Simulation summary

| Crystal | Symmetry | Case | Theory | Remark | Result |
|---|---|---|---|---|---|
| α-cristobalite SiO2(101) with 4.9 Q³ silanols/nm² | - | C atom (in C4H8O; bonded to 3 H and C) of reacted butanal (turned into C4H9O2 (with OH from the slab, on Si)), adsorbed at an areal density of 0.61/nm² | HSE06 ΔSCF on r²SCAN+rVV10 geometries | not checked against measurements; other products may be lower | core-level C 1s binding-energy shift (relative to C bonded to 3 H and C in gaseous butanal) -0.65 eV |
| Si(100)-(2×1), with one NH2 and one H on each dimer, and every NH2 on the same side of the row | - | C atom (in C5H8O2; bonded to 3 H and C; one of 2 alike) of reacted acetylacetone (enol) (inserted into a surface Si-Si bond), coverage 0.85 per nm² | PBEsol ΔSCF on r²SCAN+rVV10 geometries | not checked against measurements; other products may be lower | C 1s XPS chemical shift vs. C bonded to 3 H and one C (1.49 Å bond to its heavy neighbor) in gaseous acetylacetone -1.82 eV |
| clean NiAl(110) | - | C atom (bonded to H, N and 2 C; one of 2 alike) of intact adsorbed SiH3(NiPr2), adsorbed at an areal density of 1.08/nm² | RPBE ΔSCF on r²SCAN+rVV10 geometries | not checked against measurements; partly dissociated, with a bond stretched by over 18%; the hole is probably overscreened in this small cell | core-level C 1s binding-energy shift (relative to C bonded to H, N and 2 C in gaseous SiH3(NiPr2), after adding the adsorbate-free surface's work function) -0.99 eV |
| clean C54 TiSi2(001) surface | - | C atom (bonded to 3 H and Si; one of 2 alike) of intact adsorbed SiMe2(NMe2)2, adsorbed at an areal density of 0.64/nm² | r²SCAN ΔSCF on r²SCAN+rVV10 geometries | not checked against measurements; the thin slab distorts; the surface is metastable, as it has a lower form; the hole is probably overscreened in this small cell | C 1s CLS (reference: C bonded to 3 H and Si in gaseous BDMADMS, adsorbate-free surface WF added) -0.67 eV; final-state (screening) part of the C 1s shift (relative to C bonded to 3 H and Si in gaseous SiMe2(NMe2)2, after adding the adsorbate-free surface's work function) -1.75 eV |
| SiO2 on the {0001} faces of 4H-SiC | - | added C atom (bonded to 1 C at 1.42 Å and 3 Si at 1.80 to 1.94 Å; 3.1 Å into the 4H-SiC from the interface at the Si face (0001) of 4H-SiC) at interstitial C (charge -1; spin moment 1 μB; 3.1 Å into the 4H-SiC from the interface at the Si face (0001) of 4H-SiC) in a stack | HSE06 ΔSCF | atoms' shifts narrowly missed their lab check; one small model of the interface; the mean of any spin-split line | C 1s XPS chemical shift from the mean binding energy in the defect-free 4H-SiC interior -1.27 eV |
| Ru(0001) with 1 ML of H in fcc sites | - | C atom (in C11H24N3Zr, which has no bond to the surface; bonded to H, 2 C and Zr; one of 5 alike) of reacted ZrCp(NMe2)3 (turned into C11H24N3Zr (with H from the slab, with no bond to the surface)), adsorbed at an areal density of 0.99/nm² | RPBE ΔSCF on r²SCAN+rVV10 geometries | not checked against measurements; other products may be lower; the hole is probably overscreened in this small cell; a charge-transfer final state, so the main line may lie higher | core-level C 1s binding-energy shift (relative to C bonded to H, 2 C and Zr in gaseous ZrCp(NMe2)3, after adding the adsorbate-free surface's work function) 0.69 eV |
| 4H-silicon carbide | P63mc, #186 | fluorine interstitial defect (F_i), 4H polytype, charge +1, atom: C with 1 F at 1.50 Å and 3 Si at 1.86 to 1.88 Å, 1.5 Å from the defect | r²SCAN ΔSCF | such values missed their lab check | C 1s core-level shift relative to the same site in the perfect crystal 2.55 eV; C 1s core-level shift with respect to the site-averaged pristine bulk value 2.58 eV; C 1s BE shift due to initial-state effects, relative to the same lattice site in the pristine bulk 2.30 eV; final-state relaxation contribution to the C 1s BE shift from the perfect-lattice value at the same site 0.25 eV |
| OH-terminated amorphous HfO2 (6.7 OH nm⁻²) | - | C atom (bonded to 2 O and C, and to O of the surface) of intact adsorbed CF3COOH, adsorbed at an areal density of 0.84/nm² | PBEsol ΔSCF on r²SCAN+rVV10 geometries | not checked against measurements; one small patch, and a learned potential made the glass; at best metastable, as a reacted form is lower; a bond of the surface opens | C 1s core-electron binding energy shift (ΔCEBE) relative to C bound to 2 O and C in an isolated CF3COOH molecule -2.37 eV |
| clean c-TaN(100) with a distorted structure | - | C atom (bonded to O and Mo; one of 4 alike) of intact adsorbed Mo(CO)6, adsorbed at an areal density of 0.65/nm² | PBEsol ΔSCF on r²SCAN+rVV10 geometries | not checked against measurements; the thin slab distorts; the surface is metastable, as it has a lower form; the slab is probably too thin, so it may be 0.4 eV off | C 1s core-level shift (work function of the adsorbate-free surface added) with respect to C bound to O and Mo in gaseous molybdenum hexacarbonyl -3.71 eV |
| hydroxylated α-Al2O3(0001) (15.3 bridging OH/nm²) | - | C atom (in C3H8HfN; bonded to 2 H, N and C) of the adsorbed product of the step O-H* + (O)2Hf(NEtMe)2* → (O)3Hf(NEtMe)* + HNEtMe (earlier: Hf(NEtMe)4 binds at O-H and loses NEtMe as HNEtMe, then the grafted group loses NEtMe as HNEtMe to another O-H), adsorbed at an areal density of 0.73/nm² | r²SCAN ΔSCF on r²SCAN+rVV10 geometries | not checked against measurements; the product may have lower forms | C 1s CLS relative to C bonded to 2 H, one N and one C in an isolated Hf(NEtMe)4 molecule -1.00 eV; initial-state part of the C 1s shift (relative to C bonded to 2 H, N and C in gaseous Hf(NEtMe)4) -0.47 eV; final-state (screening) part of the C 1s shift (relative to C bonded to 2 H, N and C in gaseous Hf(NEtMe)4) -0.53 eV |
| β-Si3N4(0001) with 6.0 NH2 and 6.0 NH per nm² | - | C atom (in C7H13HfN2; bonded to 3 H and N; one of 2 alike) of the adsorbed product of the step N-Hf(C5H5)(NMe2)2* + NH3 → N-Hf(C5H5)(NH2)(NMe2)* + HNMe2 (earlier: HfCp(NMe2)3 binds at N-H and loses NMe2 as HNMe2), coverage 0.67 per nm² | r²SCAN ΔSCF on r²SCAN+rVV10 geometries | not checked against measurements; the product may have lower forms | C 1s core-level shift relative to C bonded to 3 H and one N in gas-phase CpHf(NMe2)3 -1.04 eV; initial-state C 1s binding-energy shift vs. C bound to 3 H and N in gas-phase CpHf(NMe2)3 -0.35 eV; C 1s XPS shift, final-state part (ref. C bonded to 3 H and 1 N in HfCp(NMe2)3 gas) -0.69 eV |
| clean TiN(100) | - | C atom (bonded to 2 C and O, and to Ti of the surface) of intact adsorbed hexafluoroacetylacetone (enol), adsorbed at an areal density of 0.86/nm² | r²SCAN ΔSCF on r²SCAN+rVV10 geometries | not checked against measurements; at best metastable, as a reacted form is lower | core-level C 1s binding-energy shift (relative to C bonded to O and 2 C in gaseous Hhfac, 1.31, 1.36 and 1.52 Å from its heavy neighbours, after adding the adsorbate-free surface's work function) -5.62 eV; initial-state part of the C 1s shift (relative to C bonded to O and 2 C in gaseous Hhfac, 1.31, 1.36 and 1.52 Å from its heavy neighbours, after adding the adsorbate-free surface's work function) -3.25 eV; final-state (screening) part of the C 1s shift (relative to C bonded to O and 2 C in gaseous Hhfac, 1.31, 1.36 and 1.52 Å from its heavy neighbours, after adding the adsorbate-free surface's work function) -2.37 eV |
| Si0.5Ge0.5(100)-(2×1):H with one H per dimer atom | - | C atom (in CH3; bonded to 3 H, and to Si of the surface; one of 2 alike) of reacted InMe3 (split into CH3In (on Ge) and 2 × CH3 (on Si)), adsorbed at an areal density of 0.82/nm² | r²SCAN ΔSCF on r²SCAN+rVV10 geometries | not checked against measurements; one random arrangement of the alloy; other products may be lower | C 1s binding energy shift with respect to C bound to 3 H and one In in gaseous trimethylindium -0.30 eV; initial-state part of the C 1s shift (relative to C bonded to 3 H and In in gaseous InMe3) 1.29 eV; final-state (screening) part of the C 1s shift (relative to C bonded to 3 H and In in gaseous InMe3) -1.59 eV |
| clean (111) surface of copper | - | C atom (in C6H16NSi; bonded to 3 H and C; one of 4 alike) of reacted SiH3(NiPr2) (split into C6H16NSi (on Cu) and H (on Cu)), adsorbed at an areal density of 1.14/nm² | PBEsol ΔSCF on r²SCAN+rVV10 geometries | not checked against measurements; other products may be lower; the hole is probably overscreened in this small cell; a charge-transfer final state, so the main line may lie higher | E_B(C 1s) + Φ(adsorbate-free surface) − E_B(C 1s, C bonded to 3 H and C in SiH3(NiPr2) gas) -0.16 eV |
| AlN(0001), with NH2 on three in four of the top Al atoms and NH3 on the rest | - | C atom (bonded to H, O and 2 C) of intact adsorbed AlMe2(OiPr), coverage 1.00 per nm² | PBEsol ΔSCF on r²SCAN+rVV10 geometries | not checked against measurements; the slab has an unscreened polarization field | C 1s core-level shift (CLS) referenced to the C atom with H, O and 2 C neighbors in gas-phase Al(CH3)2(OiPr) -1.55 eV |
| Ir(111) surface with a 1/4 ML (2×2) oxygen overlayer in fcc hollow sites | - | C atom (in C2H5; bonded to 2 H and C, and to O of the surface) of reacted AlEt3 (split into C4H10Al (on Ir and O) and C2H5 (on O)), adsorbed at an areal density of 0.98/nm² | RPBE ΔSCF on r²SCAN+rVV10 geometries | not checked against measurements; other products may be lower | core-level C 1s binding-energy shift (relative to C bonded to 2 H, C and Al in gaseous AlEt3, after adding the adsorbate-free surface's work function) 1.97 eV |